Simulation summary

We ran transition-state theory on ωB97M-V//r2SCAN+rVV10 with a CCSD(T) cluster correction on the reaction O-H* + O-ZrCl3* → (O)2ZrCl2* + HCl (later ligand exchange; following O-H* + ZrCl4 → O-ZrCl3* + HCl; the grafted Zr is bonded to one O and one OH of the surface) on α-cristobalite SiO2(101) with 4.9 single silanols per nm² (1.63 nm² cell) (remark: r2SCAN+rVV10 missed its lab check on barriers) and found that its log10 of the rate constant of crossing the barrier in s⁻¹ (100 °C) is 4.6, its log10 of the rate constant of crossing the barrier in s⁻¹ (200 °C) is 6.4, its log10 of the rate constant of crossing the barrier in s⁻¹ (300 °C) is 7.5 and its log10 of the rate constant of crossing the barrier in s⁻¹ (400 °C) is 8.3.